First-principles data

PBEsol run on In3Al2P4Sb (R3m, no. 160) finished: density of states within about 0.2 eV of the Fermi level = 0.079 states/eV per atom
PBEsol+DMFT run on beta-vanadium pentoxide, -1.2% uniaxial strain along [100] finished: largest lasting moment of a d shell in the paramagnet = 0.025 μB, largest instantaneous moment of a d shell = 1.463 μB
r²SCAN+SOC run on MgCdInBi (Pmmm, no. 47) finished: calculated band gap = 0.0 eV
PET-OMAD-S (machine-learned potential) run on V4ZnGeC2 (P-6m2, no. 187) (remark: without LO-TO splitting) finished: highest zone-center phonon = 718 cm⁻¹